With HSE, we obtain for V_Si near the Si₃N₄/Si(111) interface (in Si, 1.7 Å from interface 1, site coordinated by 4 Si, E_F at the Si VBM, chemical potential referenced to Si) (remark: one site in one model; the defect moves or rebonds away from this site; not checked against measurements) a formation energy of the +2 charge state of 2.55 eV, a formation energy of the +1 charge state of 2.68 eV and a formation energy of the 0 charge state of 2.07 eV.
With RPBE//rev-vdW-DF2, we obtain for CH₂CCHCHCHCCH adsorbed on the Rh (100) facet (remark: the same calculation in rev-vdW-DF2 missed its lab check on binding energies) a Gibbs adsorption energy within the harmonic approximation at 200 °C and 10 Pa of -2.65 eV, a Gibbs adsorption energy within the harmonic approximation at 300 °C and 10 Pa of -2.29 eV and a Gibbs adsorption energy within the harmonic approximation at 400 °C and 10 Pa of -1.94 eV.
With transition-state theory with Eckart tunneling on r²SCAN-D4//ωB97X-D3(BJ) (ωB97X-V for some structures), we obtain for the gas-phase ligand-exchange reaction ReCl₅ + BH₃ → ReHCl₄ + BH₂Cl (remark: not checked against measurements; overstated, as the saddle lies below the reactants; strong spin-orbit coupling is left out) a log₁₀[k_∞(100 °C)/(cm³ molec⁻¹ s⁻¹)] of -10.9, a log₁₀[k_∞(200 °C)/(cm³ molec⁻¹ s⁻¹)] of -11.1, a log₁₀[k_∞(300 °C)/(cm³ molec⁻¹ s⁻¹)] of -11.2 and a log₁₀[k_∞(400 °C)/(cm³ molec⁻¹ s⁻¹)] of -11.3.
Calculations on diamond (Fd-3m) with As on 0.781% of the C sites (1.4×10²¹ cm⁻³) (periodic array of neutral dopants, at the undoped r2SCAN lattice, no spin-orbit coupling) with r²SCAN (remark: the same calculation in HSE06 missed its lab check) yield a calculated doping-induced change in the separation of the host-like conduction and valence band edges of -0.128 eV.
With r²SCAN, we obtain for a Zn atom (bonded to 4 O; 2.57 Å from the defect) at interstitial H (charge -1; as a hydroxyl; nearest metals Zn at 2.5 Å, Zn at 2.6 Å, Zn at 2.7 Å, Zn at 2.8 Å and Zn at 2.9 Å) in a-Ga-Zn-O (cation ratio Ga:Zn = 1:5) (remark: such values missed their lab check; a learned potential made the glass; metals trap two of the electrons, and in HSE06 such forms are almost never as stable as charge +1; includes a lasting rearrangement of the glass; the sign means little, as η is near 1) a ⁶⁷Zn C_Q of -14.5 MHz and an asymmetry parameter of the nuclear quadrupole interaction of 0.92.
Calculations on C on O's site next to Mg on Zr's site in monoclinic ZrO2 [P21/c] (charge 0, spin 1, on the O site with 3 Zr at a mean 2.09 Å, about C1 symmetry, nucleus: O with 1 C at 1.32 Å, 1 Mg at 2.16 Å and 2 Zr at 2.21 to 2.75 Å, 1.32 Å from the atom with the most spin) with r²SCAN on HSE06 geometries (remark: in a test radical the isotropic part was over 25% off the all-electron value) yield a ¹⁷O A_iso of -24.1 MHz and an anisotropic ¹⁷O hyperfine coupling constant b (A∥ = a + 2b) of 11.8 MHz.
Calculations on a Hf atom (bonded to 6 O at 1.98 to 2.36 Å; 3.7 Å into the amorphous HfO2 from the SiO2/HfO2 interface nearest the channel's lower face) in a stack of HfO₂/SiO₂ on Si₀.₅Ge₀.₅(001) pseudomorphically strained to Si with r²SCAN ΔSCF on HSE06 geometries (remark: atoms' shifts narrowly missed their lab check; one small model of the interface; the alloy is an ordered stand-in; a final state kept from drawing electrons into an empty level; the frozen core made Hf's shifts 21% too large in test molecules) yield a Hf 4f core-level shift with respect to the mean binding energy in the a-HfO₂ interior of -0.23 eV.
Calculations on an O atom (bonded to 2 In and 2 Ga; 3.76 Å from the defect) at interstitial H (charge +1; as a hydroxyl; nearest metals In at 2.5 Å, Zn at 2.5 Å, Zn at 2.8 Å, In at 2.9 Å and In at 3.0 Å) in amorphous In-Ga-Zn oxide (In:Ga:Zn = 3:2:1) with LAK on r²SCAN geometries (remark: such values missed their lab check; a learned potential made the glass) yield a ¹⁷O QCC (C_Q) of 2.62 MHz.
With PBEsol at r²SCAN's lattice, we obtain for the carbon-vacancy pair (C_Si–V_Si) in zinc-blende SiGe (an ordered alloy, charge +1, Cs symmetry, local vibrational mode: the 3rd highest of 3) (remark: the cell may be too small; may depend on the cell's size and k-points) a harmonic vibrational wavenumber of 482 1/cm.
Calculations on an O atom (neighbours Zn at 1.95 Å (which has 4 O), Zn at 2.05 Å (5 O), In at 2.14 Å (4 O), In at 2.27 Å (6 O); 1.93 Å from the defect) at an O vacancy (charge +2; the missing O was bonded to 1 In and 3 Zn; nearest metals Zn at 2.3 Å, In at 2.3 Å, Zn at 2.6 Å, Zn at 2.7 Å and Zn at 2.7 Å) in a-In-Zn-O (cation ratio In:Zn = 1:3) with r²SCAN (remark: not checked against measurements; a learned potential made the glass; without the cell's charged background, about 0.2 eV higher per unit of positive charge; with the core hole its sign may differ) yield an O 1s XPS binding energy shift (initial-state approximation) referenced to the mean of all O sites in the defect-free film of 0.45 eV and an initial-state O 1s core-level shift (CLS) from the same atom's binding energy in the pristine structure of 0.88 eV.
With BEEF-vdW on rescaled rev-vdW-DF2 geometries, we obtain for a single Mo-for-Si substitution 0.7 Å under the mixed Si–Ti termination of TiSi(210) (b < c < a setting) (remark: the same calculation in rev-vdW-DF2 missed its lab check on pure metals) a substitution energy of Mo for Si relative to bulk Mo and bulk Si of 2.51 eV and a seg. energy (ref. like site at depth 5.0 Å, negative favors this site) of -0.31 eV.
Calculations on a C atom (in C2H5O; bonded to 3 H and C) of the adsorbed product of the step OH* + EtOH → OEt* + H2O on hydroxylated β-Ga2O3(010), with 5.8 terminal OH and 5.8 bridging OH per nm² (coverage 0.73 per nm²) with HSE06 ΔSCF on r²SCAN+rVV10 geometries (remark: its lab check passed, but had no case like this; the product may have lower forms) yield a C 1s core ionization energy (relative to the vacuum level of the surface with no adsorbate, calibrated using one experimental peak) of 289.70 eV.
With HSE, we obtain for a bromine-on-nitrogen substitution (Br_N) in zinc-blende boron nitride a shortest Br–B bond length, q = -1 of 1.85 Å, an off-center displacement of Br (charge state -1) of 0.05 Å, a shortest Br–B bond length, q = -2 of 1.85 Å and an off-center displacement of Br (charge state -2) of 0.05 Å.
Calculations on a Zn atom (bonded to 4 O; 3.33 Å from the defect) at an O vacancy with one H 2.2 Å away (charge -1; as H on metal; the missing O was bonded to 2 In and 1 Zn; the metals nearest to the vacant site are Zn at 1.7 Å, In at 2.0 Å, In at 2.4 Å, Zn at 2.9 Å and Ga at 3.5 Å) in amorphous In-Ga-Zn oxide (In:Ga:Zn = 2:1:2) with r²SCAN (remark: such values missed their lab check; a learned potential made the glass; metals trap two of the electrons, and in HSE06 such forms are almost never as stable as charge +1) yield a ⁶⁷Zn C_Q of -13.4 MHz and an asymmetry parameter of the nuclear quadrupole interaction of 0.31.
With r²SCAN, we obtain for an In atom (bonded to 5 O; 3.22 Å from the defect) at an O vacancy with one H 3.6 Å away (charge -1; as H on metal; the missing O was bonded to 2 In and 1 Zn; the metals nearest to the vacant site are In at 1.6 Å, In at 2.1 Å, In at 2.2 Å, Zn at 2.6 Å and Zn at 3.1 Å) in amorphous 3:1:1 indium-gallium-zinc oxide (remark: not checked against measurements; a learned potential made the glass; it may ionize in a larger cell; metals trap two of the electrons, and in HSE06 such forms are almost never as stable as charge +1; without the cell's charged background, about 0.2 eV higher per unit of positive charge; with the core hole its sign may differ) an In 1s XPS binding energy shift (initial-state approximation) referenced to the mean of all In sites in the defect-free film of 0.31 eV and an initial-state In 1s core-level shift (CLS) from the same atom's binding energy in the pristine structure of -0.15 eV.
Calculations on the reaction Pd(NMe2)2* → Pd vacancy + Pd(NMe2)2(g) at a top Pd atom (originally bonded to 4 Cl) on α-PdCl2(110) (1.55 nm² cell) with rev-vdW-DF2//r²SCAN+rVV10 (remark: not checked against measurements) yield an energy to desorb the etch product of 5.02 eV.